First-principles data

| Crystal | Case | Functional | Remark | Surface-normal component of the infrared intensity per cell [km/mol] |
|---|---|---|---|---|
| uncovered InP(110) | band of the antisymmetric C-H stretch of CH3 bonded to Si (6 modes per cell) at the reacting site after the step SiMe3(NMe2) → SiMe3* + NMe2*, slab model with a cell area of 1.5 nm² | r²SCAN+rVV10 | not checked against measurements; the product may have lower forms | 13 |